Computed values

LaPd3Se4 (Pm-3n), (110) surface by r2SCAN -> E_surf 0.68 J/m2
Mg5Cd6 (Cmmm), (010) slab by r2SCAN -> E_surf 0.68 J/m2
ScAlSi (P-62m), (10-10) slab by r2SCAN -> E_surf 1.29 J/m2
Cs2Ga6Ge3Te14 (P-3m1), (11-20) surface by r²SCAN+rVV10 -> E_surf 0.32 J/m2
tetragonal PdS, (210) slab by r2SCAN -> E_surf 0.97 J/m2
Cu4TeS3 (Pmn21), (011) surface by r2SCAN -> E_surf 0.40 J/m2
Ti3Al2 (R-3m), (01-15) slab by r2SCAN -> E_surf 1.86 J/m2
ScCo2Sn2 (Pmmn), (010) slab by r2SCAN -> E_surf 1.17 J/m2